Simulation summary

Calculations on HfAgIn [P63/mmc] (fixed HfPdIn cell) with PBEsol yield a density of states within about 0.2 eV of the Fermi level of 0.601 states/eV per atom, a Drude plasma energy (mean over directions) of 4.938 eV, a Drude plasma energy (in the basal plane) of 2.985 eV, a Drude plasma energy (along c) of 7.439 eV, a resistivity times mean free path, ρλ (mean over directions) of 10.86 10⁻¹⁶ Ω m² and a resistivity times mean free path, ρλ (in the basal plane) of 27.08 10⁻¹⁶ Ω m².
Calculations on Cu2IrHg [P4/mmm] (fixed Cu2IrZn cell) with r²SCAN yield a mean distance to the nearest neighbour of 2.586 Å and a mean distance from the Hg site to its 12 nearest neighbours of 2.613 Å.
With LDA, we obtain for CdAlSbS [R3m] a theoretical band gap of 0.15 eV.
With r²SCAN, we obtain for Sr2MgS3 [P-3m1] an energy of formation of -2.13 eV/atom.